Computed values

pristine ruthenium (0001) substrate, C atom (bonded to 3 H and N; one of 6 alike) of intact adsorbed SiH(NMe2)3, adsorbed at an areal density of 0.99/nm² | PBEsol ΔSCF on r2SCAN+rVV10 geometries (remark: not checked against measurements; at best metastable, as a reacted form is lower) | chemical shift ΔE<sub>b</sub> of the C 1s core level, vacuum-referenced by adding the adsorbate-free surface's work function, relative to C bound to 3 H and N in an isolated HSi(NMe2)3 molecule -0.20 eV
pristine (0001) facet of α-phase Al<sub>2</sub>O<sub>3</sub>, C atom (bonded to H, N and C; one of 2 alike) of intact adsorbed pyridine, adsorbed at an areal density of 0.73/nm² | r2SCAN ΔSCF on r2SCAN+rVV10 geometries (remark: not checked against measurements; less sure, as electrons probably drifted into a level that the hole pulls down) | core-level C 1s binding-energy shift (relative to C bonded to H, N and C in gaseous pyridine) 0.57 eV | final-state (screening) part of the C 1s shift (relative to C bonded to H, N and C in gaseous pyridine) -1.06 eV
silanol-terminated SiO<sub>2</sub> (α-cristobalite, (101) face) with 4.9 single ≡Si–OH sites per nm², C atom (in a molecule with no bond to the surface; bonded to H, 2 C and Hf; one of 8 alike) of intact adsorbed Hf(MeCp)2Me(OMe), adsorbed at an areal density of 0.61/nm² | PBEsol ΔSCF on r2SCAN+rVV10 geometries (remark: not checked against measurements) | core-level C 1s binding-energy shift (relative to C bonded to H, 2 C and Hf in gaseous Hf(MeCp)2Me(OMe), 1.41, 1.42 and 2.50 Å from its heavy neighbours) 0.10 eV
pristine molybdenum (110) substrate, C atom (in CO; bonded to O, and to 3 Mo of the surface) of reacted CO2 (split into O (on Mo) and CO (on Mo)), adsorbed at an areal density of 0.89/nm² | RPBE ΔSCF on r2SCAN+rVV10 geometries (remark: not checked against measurements; other products may be lower) | C 1s CLS relative to C coordinated to 2 O in an isolated CO<sub>2</sub> molecule, with the pre-adsorption surface work function added -8.01 eV
hydroxylated monoclinic HfO2(-111), with 2.3 terminal OH and 2.3 bridging OH per nm², C atom (in C2F3O2; bonded to 2 O and C) of the adsorbed product of the step OH* + CF3COOH → O2CCF3* + H2O, coverage 0.76 per nm² | HSE06 ΔSCF on r2SCAN+rVV10 geometries (remark: not checked against measurements; the product may have lower forms; less sure, as electrons probably drifted into a level that the hole pulls down) | C 1s core-level shift with respect to C bound to 2 O and another C in gaseous CF<sub>3</sub>COOH -2.03 eV